Calculated properties

Q: What does r²SCAN give for Br(Te) in La4SbAs2Te in P2/m (1/4 substitution)?
A: The electronic density of states near the Fermi level (within about 0.4 eV) is 0.343 states/eV per atom.

Task: estimate the r²SCAN result for Ti(Zr) (15-fold site) in Zr5Ge3 in P63/mcm (1/20 substitution).
Answer: electronic density of states near the Fermi level (within about 0.4 eV) 0.515 states/eV per atom

Q: What does PBEsol give for Al(Ge) in Hf5Ge3 in P63/mcm (1/12 substitution)?
A: The electronic density of states near the Fermi level (within about 0.4 eV) is 0.490 states/eV per atom.

Q: What does PBEsol give for Mg12Ag2AlGa in Cmmm?
A: The electronic density of states near the Fermi level (within about 0.4 eV) is 0.381 states/eV per atom and the mixing energy relative to Mg6AgAl and Mg6AgGa in the I4/mmm structure is 2.043 meV per atom.

Task: estimate the HSE06+D3(BJ) result for neutral Te(In) (6-fold site) in In2Sb2SeTe5 in Cm (30 atoms/cell).
Answer: electronic density of states near the Fermi level (within about 0.4 eV) 0.221 states/eV per atom

Q: What does r2SCAN+SOC give for Y6Ge2Se3S in P-1?
A: The electronic density of states near the Fermi level (within about 0.4 eV) is 0.278 states/eV per atom.

Task: estimate the HSE06 result for Sc(Zr) in ZrCu2Sn in P63/mmc (1/8 substitution).
Answer: electronic density of states near the Fermi level (within about 0.4 eV) 0.142 states/eV per atom

Q: What does r²SCAN give for Cr3MoFe16Rh4 in P-43m (remark: doubtful)?
A: The electronic density of states near the Fermi level (within about 0.4 eV) is 0.815 states/eV per atom, the electron spin polarization in an energy window around E_F is 4.45 %, the maximum local spin moment is 3.304 μ_B and the mixing energy relative to CrFe4Rh and MoFe4Rh in the F-43m structure is -2.676 meV per atom.